* Nb at the Σ13 (431)[-111] symmetric tilt grain boundary in bcc Mo, substituting for Mo 2.9 Å from the boundary plane, one solute atom per 1.01 nm²: r²SCAN (remark: this method missed its lab check) segregation energy from a substitutional site in bulk Mo (negative if bound) 0.09 eV
* sulfur at the coincidence-lattice interface of molybdenum (110) with the (0001) face of β-phase Si3N4, area per solute 1.05 nm², supercell with 15:2 surface cells, rotation angle 19.5°, in-plane strains in Si3N4 of 3.6% and 1.5%: RPBE (remark: not checked against measurements; an idealized interface, with no sites tried inside the Si3N4) segregation energy from a substitutional site in bulk Mo (negative if bound) (most stable site) -2.39 eV
* W segregant at the N-terminated Mo(110)/TiN(111) coincidence interface, area per solute 0.98 nm², supercell with 14:13 surface cells, rotation angle 0.8°, in-plane strains in TiN of 0.2% and -2.7%: GGA-PBEsol (remark: not checked against measurements; an idealized interface, with no sites tried inside the TiN) segregation energy from a substitutional site in bulk Mo (negative if bound) (most stable site) 0.01 eV
* aluminum at the coincidence-lattice interface between Mo(110) and the N-terminated (000-1) face of wurtzite-structure AlN, area per solute 0.84 nm², supercell with 6:5 surface cells, rotation angle 19.5°, in-plane strains in AlN of 1.4% and -0.6%: GGA-PBEsol (remark: not checked against measurements; an idealized interface, with no sites tried inside the AlN) segregation energy from a substitutional site in bulk Mo (negative if bound) (most stable site) -0.16 eV